DFT-r2SCAN predicts that BaIr$_{4}$In$_{2}$Sn$_{4}$ in I-42m has a Ba 5p electron count per atom (filled states) of 5.9, a barium 5p band centre (filled states only, valence band top at zero) of -13.14 eV, an Ir 5d electron count per atom (filled states) of 8.2, an iridium 5d band centre (filled states only, valence band top at zero) of -2.52 eV, an In 5s electron count per atom (filled states) of 1.3 and an indium 5s band centre (filled states only, valence band top at zero) of -5.43 eV. r2SCAN+U+rVV10 predicts that (NH$_{4}$)$_{2}$CrF$_{5}$·6H$_{2}$O in P-3c1 has an elastic stiffness C11 of 40.4 GPa, an elastic stiffness C12 of 27.6 GPa, an elastic stiffness C13 of 15.3 GPa, an elastic stiffness C33 of 68.8 GPa, an elastic stiffness C44 of 12.0 GPa and an elastic stiffness C14 of -1.1 GPa.